Computed values

crystal & system & theory & remark & Hf–C separation at the saddle point for the bond that breaks [Å] & lower bound on the magnitude of the imaginary vibrational frequency at the transition state [cm⁻¹] & ΔZPE‡ relative to the separated reactants [eV] \\
\hline
TiN (100), bare & reaction Hf(MeCp)2Me(OMe) → Hf(MeCp)2(OMe)* + Me* (Hf(MeCp)2Me(OMe) = methoxo(methyl)bis(methylcyclopentadienyl)hafnium), lateral cell area: 1.16 nm² & r2SCAN+rVV10 & crowded by its periodic images & 3.99 & 232 & 0.01 \\